HSE predicts that carbon at the nitrogen position (C_N) in SrBe2N2 (I4/mcm) has a charge-state transition level (+/0) referenced to the VBM of 0.62 eV, a charge-state transition level (+/0) under the CBM of 2.44 eV, a charge-state transition level (0/-) referenced to the VBM of 1.81 eV and a charge-state transition level (0/-) under the CBM of 1.25 eV.

HSE predicts that an oxygen vacancy defect (v_O) in Na8Si7O18 (R-3m) (site 18h at 0.08 0.92 0.09) (remark: The perfect crystal gains by a distortion that a defect or a carrier set off in another calculation, so it is probably unstable at 0 K, and these numbers are for the undistorted form) has a charge-state transition level (2+/+) referenced to the VBM of 2.48 eV, a charge-state transition level (2+/+) under the CBM of 4.02 eV, a charge-state transition level (+/0) referenced to the VBM of 3.39 eV, a charge-state transition level (+/0) under the CBM of 3.11 eV, a charge-state transition level (0/-) referenced to the VBM of 6.50 eV and a charge-state transition level (0/-) under the CBM of 0.00 eV.

HSE predicts that an arsenic–silicon defect pair (As_B–Si_B) in cubic BAs (F-43m) has a charge-state transition level (3+/2+) referenced to the VBM of 0.42 eV, a charge-state transition level (3+/2+) under the CBM of 1.41 eV, a charge-state transition level (2+/+) referenced to the VBM of 0.85 eV, a charge-state transition level (2+/+) under the CBM of 0.98 eV, a charge-state transition level (+/0) referenced to the VBM of 1.43 eV and a charge-state transition level (+/0) under the CBM of 0.40 eV.

HSE gives oxygen at the sulfur position (O_S) in Cu3PS4 (Pmn2_1) (site 4b at 0.24 0.67 0.62) a charge-state transition level (0/2-) referenced to the VBM of 2.22 eV and a charge-state transition level (0/2-) under the CBM of 0.03 eV.

r2SCAN+rVV10 with HSE06 band edges predicts that tin at the indium position (Sn_In) in Ag2InGaTe4 (I-4) has a charge-state transition level (+/0) referenced to the VBM of 0.82 eV and a charge-state transition level (+/0) under the CBM of 0.31 eV.

HSE gives strontium at the silver position (Sr_Ag) in delafossite AgScO2 (remark: further charges may be stable) a charge-state transition level (+/0) referenced to the VBM of 3.15 eV and a charge-state transition level (+/0) under the CBM of 0.36 eV.

DD-RSH-CAM gives tellurium at the iodine position (Te_I) in Na2PbI4 (Cmmm) (site 4g at 0.24 0 0) a charge-state transition level (2+/+) referenced to the VBM of 0.15 eV, a charge-state transition level (2+/+) under the CBM of 4.24 eV, a charge-state transition level (+/0) referenced to the VBM of 0.85 eV, a charge-state transition level (+/0) under the CBM of 3.55 eV, a charge-state transition level (0/-) referenced to the VBM of 1.43 eV and a charge-state transition level (0/-) under the CBM of 2.96 eV.

r2SCAN with HSE06 band edges predicts that aluminum at the germanium position (Al_Ge) in LiGeBO4 (I-4) (remark: further charges may be stable) has a charge-state transition level (0/-) referenced to the VBM of 2.26 eV and a charge-state transition level (0/-) under the CBM of 4.53 eV.

HSE predicts that a hydrogen interstitial (H_i) in Mg4TiN4 (P-1) has a charge-state transition level (+/-) referenced to the VBM of 2.08 eV and a charge-state transition level (+/-) under the CBM of 0.70 eV.

r2SCAN+rVV10 with HSE06 band edges gives a hydrogen interstitial (H_i) in InSbS3 (Pnma) a charge-state transition level (+/-) referenced to the VBM of 1.83 eV and a charge-state transition level (+/-) under the CBM of 0.30 eV.

r2SCAN with HSE06 band edges predicts that nitrogen at the selenium position (N_Se) in GaPSeS3 (P1) (remark: further charges may be stable) has a charge-state transition level (0/-) referenced to the VBM of 0.83 eV and a charge-state transition level (0/-) under the CBM of 2.30 eV.

r2SCAN with HSE06 band edges gives a phosphorus-on-gallium antisite defect (P_Ga) in wurtzite GaP a charge-state transition level (2+/+) referenced to the VBM of 0.85 eV, a charge-state transition level (2+/+) under the CBM of 1.31 eV, a charge-state transition level (+/0) referenced to the VBM of 0.97 eV, a charge-state transition level (+/0) under the CBM of 1.19 eV, a charge-state transition level (0/-) referenced to the VBM of 1.80 eV and a charge-state transition level (0/-) under the CBM of 0.36 eV.